Computed values

r2SCAN+rVV10 predicts that InP has a density ρ of 4.75 g cm⁻³, an E_hull (compound itself excluded from the hull) of -251 meV per atom and a cohesive energy (E_coh) of 3.45 eV/atom. Experiment gives it a density of 4.791 g/cm³ (300 K) and a cohesive energy of 158.6 kcal/mol, or 3.439 eV per atom.
r2SCAN+rVV10 with HSE06 band edges predicts that P4/mbm Nb3Si2(100) on F-43m GaN(110) (remark: this method failed a lab check: a barrier's change between two metals on one substrate) has an n-type Schottky barrier height of 0.719 eV and a p-type Schottky barrier height of 2.28 eV.